First-principles data

Q: What does AM05 give for the neutral Va_{Cu} defect in CuPdV2 [#123] (32 atoms/cell)?
A: The density of states N(E) averaged over approximately EF ± 0.4 eV is 1.071 states/eV per atom.